Simulation summary

Compound & System & Theory & Remark & Result \\
\hline
a-Hf-La-Ba-O (cation ratio Hf:La:Ba = 59:30:11) & - & r²SCAN+rVV10 & a learned potential made the glass & density ρ 7.927 g/cm3; E 112.960 GPa; average cation coordination number 6.575; average nearest-neighbor bond length 2.318 angstrom; formation energy relative to the pure elements -3.719 eV atom⁻¹ \\
amorphous Ti46Ge33Ta21 oxide & - & r2SCAN & a learned potential made the glass & ε(0) 15.032 \\
amorphous Sn53Al40In7 oxide & - & r²SCAN with HSE06's shift & a learned potential made the glass & index of refraction at 633 nm 1.939 \\
a-Si$_{2}$N$_{2}$O & Ti$_{\mathrm{Si}}$ center & HSE06 & this method failed its lab check in oxides; a learned potential made the glass; the carrier often lies away from the defect & standard deviation of the (+1/0) charge transition level above the VBM across sites 0.24 eV \\